First-principles data

formula & symmetry & method & result \\
\hline
VSbO$_5$ & C2/c & r²SCAN & mean electron mass 1.30 m_e \\
plutonium nickel gallium silicide Pu$_2$Ni$_4$GaSi$_3$ & P$\bar{4}$m2 & r²SCAN & field gradient Vzz (Ga) -5.06 ×10²¹ V/m²; field gradient's asymmetry (Ga) 0.08; quadrupole coupling size (Ga) 20.9 MHz; highest NQR line (Ga) 10.5 MHz \\